Calculated properties

crystal & symmetry & case & theory & remark & result \\
\hline
NbCoSi & F-43m & +1.5% uniaxial deformation along [111] & PBEsol & doubtful & static dielectric constant 33.6 \\
Hg$_{4}$CdSe$_{2}$Te$_{3}$ & Imm2 & - & SOGGA & without LO-TO splitting & highest zone-center phonon frequency 175 cm-1 \\
Ti$_{2}$WNi & Fm-3m & +1% uniaxial deformation along [001] & PBEsol & - & density of states within about 0.2 eV of the Fermi level 0.493 states/eV per atom; mean Fermi velocity 3.083 10⁵ m/s; energy relative to the unstrained cell 0.977 meV/atom; uniaxial stress, positive in tension 2.157 GPa \\
Y$_{2}$ScRh$_{3}$Ni$_{3}$In$_{3}$ & Imm2 & - & PBEsol & - & lowest optical phonon at the zone centre (negative if imaginary) 56.33 cm⁻¹ \\